| Compound | Case | Method | Remark | Core-level O 1s binding energy (from the vacuum level of the adsorbate-free surface, calibrated to one measured line) [eV] | Core-level O 1s binding-energy shift (relative to the substrate's own line) [eV] | Final-state (screening) part of the O 1s shift (relative to the substrate's own line) [eV] |
|---|---|---|---|---|---|---|
| α-cristobalite SiO2(101) with 4.9 single silanols per nm² | surface O atom (bonded to Si, and to Sb of the adsorbate; 0.1 Å below the adsorbate-free surface's top heavy atom) beside reacted Sb(NMe2)3 (turned into C6H19N3Sb (with H from the slab, on O)), coverage 0.61 per nm² | r²SCAN ΔSCF on r²SCAN+rVV10 geometries | its lab check passed, but had no case like this; other products may be lower; less sure, as electrons probably drifted into a level that the hole pulls down | 535.62 | -2.35 | -0.85 |